Calculated properties

Task: estimate the PET-OMat-S (machine-learned potential) result for HfSiSe (P4/nmm) (ε_biax = +1% in the (001) plane).
Answer: lowest optical phonon frequency at Γ (imaginary shown as negative) 90.30 cm-1

Task: estimate the PET-MAD-S 1.6 (machine-learned potential) result for wurtzite CdS (P6_3mc).
Answer: lowest optical phonon frequency at Γ (imaginary shown as negative) 39.33 cm-1

Task: estimate the DFT-PBEsol result for HfCrFe2 (P4/mmm) (-1.2% axial strain in the [001] direction).
Answer: lowest optical phonon frequency at Γ (imaginary shown as negative) 105.9 cm-1

Task: estimate the DFT-PBEsol result for AgAlS2 (P3m1).
Answer: lowest optical phonon frequency at Γ (imaginary shown as negative) 48.27 cm-1, average electronic part of the relative permittivity 8.033 and long-wavelength refractive index n∞ averaged over polarisation directions 2.834
Experiment gives AgAlS2 (chalcopyrite, I-42d) a refractive index of 2.3.

Q: What does Stillinger-Weber (force field) give for CdHgS2 (Pmn2_1)?
A: The lowest optical phonon frequency at Γ (imaginary shown as negative) is 64.69 cm-1.

Task: estimate the SevenNet-0+D3(BJ) (machine-learned potential) result for Sc3AlN4 (P-43m) (+0.75% axial strain in the [110] direction).
Answer: lowest optical phonon frequency at Γ (imaginary shown as negative) 211.4 cm-1

Q: What does DFT-PBE give for a 2D form of BiTeI (under an in-plane biaxial strain of +0.75%)?
A: The lowest optical phonon frequency at Γ (imaginary shown as negative) is 58.84 cm-1.

Q: What does MACE-MPA-0+D3(BJ) (machine-learned potential) give for Ga2TeSe (P3m1)?
A: The lowest optical phonon frequency at Γ (imaginary shown as negative) is 22.55 cm-1.

Q: What does DFT-PBEsol give for AlSb (Cmcm)?
A: The lowest optical phonon frequency at Γ (imaginary shown as negative) is 65.08 cm-1.

Q: What does PET-MAD-S 1.6 (machine-learned potential) give for LaZn2Si2 (Imm2)?
A: The lowest optical phonon frequency at Γ (imaginary shown as negative) is 60.62 cm-1.

Q: What does PET-MAD-S 1.6 (machine-learned potential) give for InAuP2 (P-4m2) (at the lattice parameters of InGaP2)?
A: The lowest optical phonon frequency at Γ (imaginary shown as negative) is 63.38 cm-1.

Task: estimate the PET-OMat-S (machine-learned potential) result for Sn3Si3N8 (Pm).
Answer: lowest optical phonon frequency at Γ (imaginary shown as negative) 78.93 cm-1

Task: estimate the PBE+D3(BJ) result for a 2D form of BN.
Answer: lowest optical phonon frequency at Γ (imaginary shown as negative) 804.0 cm-1

Q: What does DFT-PBEsol give for anatase-type SnO2 (ε_biax = +2.4% in the (001) plane)?
A: The lowest optical phonon frequency at Γ (imaginary shown as negative) is 137.8 cm-1, the average electronic part of the relative permittivity is 4.289 and the long-wavelength refractive index n∞ averaged over polarisation directions is 2.071.
In experiments on unstrained SnO2 (P42/mnm), the refractive index is 2 (mean index). In experiments on unstrained SnO2 (rutile, P42/mnm), the electronic permittivity is 4.

Task: estimate the GFN1-xTB (tight binding) result for YGa5Al2O12 (R3).
Answer: lowest optical phonon frequency at Γ (imaginary shown as negative) 73.78 cm-1

Task: estimate the PET-OMat-S (machine-learned potential) result for inverse perovskite LiSrH3 (Pm-3m).
Answer: lowest optical phonon frequency at Γ (imaginary shown as negative) 270.9 cm-1

Q: What does PET-OMat-S (machine-learned potential) give for Pt6GeSi2 (P-6)?
A: The lowest optical phonon frequency at Γ (imaginary shown as negative) is -26.97 cm-1.

Q: What does r²SCAN+D4 give for Li6O2ClBr (P4/mmm) (+3.6% axial strain in the [001] direction) (remark: doubtful)?
A: The lowest optical phonon frequency at Γ (imaginary shown as negative) is 120.3 cm-1.

Q: What does SevenNet-l3i5 (machine-learned potential) give for ScGaO3 (R32) (at the lattice parameters of InGaO3)?
A: The lowest optical phonon frequency at Γ (imaginary shown as negative) is 126.1 cm-1.

Task: estimate the MACE-MPA-0 (machine-learned potential) result for IrCoGe (P6_3/mmc).
Answer: lowest optical phonon frequency at Γ (imaginary shown as negative) 67.84 cm-1

Task: estimate the PET-MAD-S 1.6 (machine-learned potential) result for LiAuSe (P6_3/mmc).
Answer: lowest optical phonon frequency at Γ (imaginary shown as negative) -92.49 cm-1

Task: estimate the PET-OMat-S (machine-learned potential) result for GeHf5N8 (I-4).
Answer: lowest optical phonon frequency at Γ (imaginary shown as negative) 69.47 cm-1

Q: What does DFT (LDA) give for CuAu-ordered InGaSb2 (P-4m2) (+2% biaxial strain in the (001) plane, other dimensions held)?
A: The lowest optical phonon frequency at Γ (imaginary shown as negative) is 44.47 cm-1.

Q: What does DFT-PBE give for a 2D form of TaTe2?
A: The lowest optical phonon frequency at Γ (imaginary shown as negative) is 105.2 cm-1.